DFT results

When 4H-Ge (P63/mmc) is calculated with PET-MAD-S 1.6 (machine-learned potential), the lowest optical phonon at the zone centre (negative if imaginary) is 46.97 cm⁻¹.
When intermetallic RuPd<sub>5</sub> (P-62m) (+3% strain along the [11-20] axis, no transverse cell relaxation) is calculated with DFT-PBEsol, the lowest optical phonon at the zone centre (negative if imaginary) is 95.02 cm⁻¹.
When gold silver tin antimonide (Au<sub>2</sub>Ag<sub>2</sub>SnSb) (I4mm) is calculated with DFT-PBEsol, the density of states within about 0.2 eV of the Fermi level is 0.357 states/eV per atom, the shear modulus (Hill average) is 24.49 GPa, the Young's modulus (Hill average) is 68.04 GPa, the elastic constant C11 is 126.2 GPa, the elastic constant C12 is 87.91 GPa and the elastic constant C13 is 92.16 GPa.
We ran HISS on hafnium niobium sulfide (HfNb<sub>3</sub>S<sub>8</sub>) (C2/m) and found that its density of states within about 0.4 eV of the Fermi level is 0.326 states/eV per atom.
We ran TASK on scandium indium aluminum nitride (Sc<sub>2</sub>InAlN<sub>4</sub>) (P3m1) and found that its calculated smallest direct gap is 2.852 eV.
We ran PET-MAD-S 1.6 (machine-learned potential) on BCaLiN<sub>2</sub> (I-4m2) and found that its bulk modulus is 63 GPa.
When C<sub>3</sub>GePbSi<sub>2</sub>Sn (Cm) is calculated with r²SCAN+SOC, the volume is 15.8 Å³/atom.
We ran MACE-MPA-0 (machine-learned potential) on intermetallic BaLa (Cmmm) (remark: doubtful: it relaxed to a cell whose proportions differ from the given one's by over 8%; without LO-TO splitting) and found that its highest zone-center phonon frequency is 54 cm-1.